According to PBE+D2, Fe3Ni5 (Pmm2) has an electronic density of states near the Fermi level (within about 0.2 eV) of 0.992 states/eV per atom, a DOS spin polarization near E_F of -66.18 % and a largest local magnetic moment (spin contribution) of 2.728 μ_B.
At the GGA-PBEsol level, Zn4ZrSb2As2 (P4/mmm) (-1.5% biaxial strain in the (001) plane) shows an electronic density of states near the Fermi level (within about 0.2 eV) of 0.323 states/eV per atom and a mean biaxial stress (tension positive) of -1.997 GPa.
At the LDA level, SbGa2As3 (P3m1) shows an electronic density of states near the Fermi level (within about 0.2 eV) of 0.340 states/eV per atom.
According to LDA, TiWO4 (I-4m2) ((001)-plane biaxial strain: +3%, cell clamped out of plane) has an electronic density of states near the Fermi level (within about 0.2 eV) of 0.390 states/eV per atom, an energy difference ΔE with respect to the unstrained lattice of 41.20 meV atom⁻¹ and a mean biaxial stress (tension positive) of 19.54 GPa.